DD-PBE0 on HSE06 geometries run on 3C-GaP, P-site Sn (Sn_P), charge +1, spin 1, about C3v symmetry, nucleus: P with 4 Ga at 2.32 to 2.37 Å, 3.99 Å from the atom with the most spin, mean of 3 alike (remark: the ground state is unsure; the isotropic part lacks core polarization) finished: isotropic ³¹P hyperfine coupling a = 2.82 MHz, axial ³¹P hyperfine coupling b (A∥ = a + 2b) = 5.26 MHz